Computed values

crystal, symmetry, case, method, result
TiRb2Cl4Br2, I4/mmm, +2.4% biaxial strain in the (001) plane, DFT (r2SCAN), elastic strain energy 1.980 meV atom⁻¹; direction-averaged in-plane stress σip (positive for tension) 0.422 GPa
lead monotelluride, P6_3/mmc, -1.2% biaxial strain in the (11-20) plane, rev-vdW-DF2, elastic strain energy 1.862 meV atom⁻¹; direction-averaged in-plane stress σip (positive for tension) -0.631 GPa
CrTiSi3C5, P3m1, +1% biaxial strain in the (0001) plane, CHGNet 0.3.0 (machine-learned potential), elastic strain energy 1.375 meV atom⁻¹; direction-averaged in-plane stress σip (positive for tension) 2.062 GPa
aluminium tetraoxycarbide, Cmc2_1, +1% uniaxial strain along [010], r2SCAN+D3(BJ)-ATM, "elastic strain energy 0.505 meV atom⁻¹; uniaxial stress (+ tensile, − compressive) 1.320 GPa"
ordered Zn2Se0.5S0.5Po, I-4, +2% uniaxial strain along [110], PBEsol+D3, "elastic strain energy 1.961 meV atom⁻¹; uniaxial stress (+ tensile, − compressive) 1.091 GPa"
A15 V3Au, Pm-3n, -2.4% biaxial strain in the (001) plane, OFR2, elastic strain energy 23.61 meV atom⁻¹; direction-averaged in-plane stress σip (positive for tension) -11.58 GPa
silicon(IV) oxide, C222_1, +1.5% uniaxial strain along [001], DFT-PBEsol, "elastic strain energy 0.421 meV atom⁻¹; uniaxial stress (+ tensile, − compressive) 0.568 GPa"
ZrSiO4, I41/amd, +3% biaxial strain in the (110) plane, DFT (r2SCAN), elastic strain energy 19.45 meV atom⁻¹; direction-averaged in-plane stress σip (positive for tension) 9.296 GPa